First-principles data

tetragonal Al₄Pd₅Sc (No. 123) by r²SCAN => reflectance at a wavelength of 450 nm 30 %, reflectance at a wavelength of 550 nm 50 %, reflectance at a wavelength of 633 nm 67 %, reflectance at a wavelength of 650 nm 70 %
trigonal Au₃FrS₂ (No. 164) by r²SCAN+rVV10 shifted to the HSE06 gap => lowest photon energy with direct absorption coefficient α_dir ≥ 1 μm⁻¹ 2.84 eV, calculated absorption onset relative to the band gap 0.14 eV, lowest photon energy with direct absorption coefficient α_dir ≥ 10 μm⁻¹ 3.40 eV, absorption coefficient at 589 nm from direct transitions 0.00 per μm, theoretical maximum power conversion efficiency of a 0.5 μm thick solar cell from direct absorption 6.1 %